First-principles data

InGaZnO4 with an amorphous structure, Ga atom (bonded to 4 O; 3.30 Å from the defect) at an O vacancy holding one H (charge +1; as H on metal; the missing O was bonded to 1 Ga and 2 Zn; nearest metals Ga at 1.7 Å, Zn at 2.2 Å, Zn at 2.3 Å, Ga at 3.2 Å and Ga at 3.4 Å) by LAK on r2SCAN geometries (remark: such values missed their lab check; a learned potential made the glass) -> quadrupole coupling C_Q of ⁷¹Ga 23.9 MHz